First-principles data

Within HSE, trigonal MgPd3Ag2 in P-3m1 is found to have a minimum optical phonon frequency ω_min at the Γ point (imaginary modes negative) of 85.76 1/cm.
scheelite ZrGeO4 (+0.75% biaxial strain parallel to (001)) was studied in GGA-PBEsol, where its calculated minimum direct band gap equals 3.888 eV.